Y₂Co₂Sn in Cmmm, No. 65
functional: r2SCAN
density of states at the Fermi level: 0.33 per eV per atom

Pd8CuBi2 in C2/m
functional: r2SCAN
density of states at the Fermi level: 0.47 per eV per atom

CaCu₂Ga₂ in I4/mmm, No. 139
functional: r2SCAN
density of states at the Fermi level: 0.45 per eV per atom

CeYbS₃ in Cmcm, No. 63
functional: r2SCAN
density of states at the Fermi level: 1.59 per eV per atom

Sc₄AsTe₃ in Cmmm, No. 65
functional: r2SCAN
density of states at the Fermi level: 0.54 per eV per atom

CaYAu₄Zn₂ in P4/mmm, No. 123
functional: r2SCAN
density of states at the Fermi level: 0.40 per eV per atom

La₅Ru₂Pt in I4/mcm, No. 140
functional: r2SCAN
density of states at the Fermi level: 0.68 per eV per atom

Sr3Pt4In2 in C2/m
functional: r2SCAN
density of states at the Fermi level: 0.46 per eV per atom

Nb₅B₂Sb in I4/mcm, No. 140
functional: r2SCAN
density of states at the Fermi level: 0.28 per eV per atom

Sc₆SbTe₂ in Pnma, No. 62
functional: r2SCAN
density of states at the Fermi level: 0.70 per eV per atom

CaPt₃As in P4/nmm, No. 129
functional: r2SCAN
density of states at the Fermi level: 0.56 per eV per atom

Ba3MgAg3 in C2/m
functional: r2SCAN
density of states at the Fermi level: 0.66 per eV per atom

LaPd₂Si₃ in I4/mmm, No. 139
functional: r2SCAN
density of states at the Fermi level: 0.47 per eV per atom

HfTi₂Ni₂Pd₂As₄ in Pm, No. 6
functional: r2SCAN
density of states at the Fermi level: 0.13 per eV per atom

YNi₆Ge₄ in P6̄m2, No. 187
functional: r2SCAN
density of states at the Fermi level: 0.57 per eV per atom

Ti₇Sn₄ in R3̄m, No. 166
functional: r2SCAN
density of states at the Fermi level: 0.54 per eV per atom

IrInSb in F-43m
functional: r2SCAN
density of states at the Fermi level: 0.44 per eV per atom

Sr₂Pd₃AuAs₄ in P4̄m2, No. 115
functional: r2SCAN
density of states at the Fermi level: 0.33 per eV per atom

ScMnGa₅ in P4/mmm, No. 123
functional: r2SCAN
density of states at the Fermi level: 0.35 per eV per atom

Y12Cu6Ga in Im-3
functional: r2SCAN
density of states at the Fermi level: 0.44 per eV per atom

Mg₂Pd₃Cu₂ in C2/m, No. 12
functional: r2SCAN
density of states at the Fermi level: 0.34 per eV per atom

Ta₅Ge₃C in P6₃/mcm, No. 193
functional: r2SCAN
density of states at the Fermi level: 0.31 per eV per atom

Cs₄Pa₃Si₄O₁₇ in C2/m, No. 12
functional: r2SCAN
density of states at the Fermi level: 0.40 per eV per atom

Ag₄Si in P4̄2₁c, No. 114
functional: r2SCAN
density of states at the Fermi level: 0.082 per eV per atom

KLi2Au2As2 in R-3m
functional: r2SCAN
density of states at the Fermi level: 0.14 per eV per atom

MnInSn2Se4 in P2/m
functional: r2SCAN+rVV10
density of states at the Fermi level: 0.24 per eV per atom

La₁₁Fe₄Ga₉ in Cmmm, No. 65
functional: r2SCAN
density of states at the Fermi level: 0.75 per eV per atom

LaPt2Sb2 in P21/m
functional: r2SCAN
density of states at the Fermi level: 0.35 per eV per atom

Y₆SnTe₃Se₂ in C2/m, No. 12
functional: r2SCAN+rVV10
density of states at the Fermi level: 0.41 per eV per atom

La₃AuC in P2₁/m, No. 11
functional: r2SCAN
density of states at the Fermi level: 0.88 per eV per atom

Li₂AgSn in F4̄3m, No. 216
functional: r2SCAN
density of states at the Fermi level: 0.26 per eV per atom

Cu₂MnCl₅ in Cm, No. 8
functional: r2SCAN+U+rVV10
density of states at the Fermi level: 0.034 per eV per atom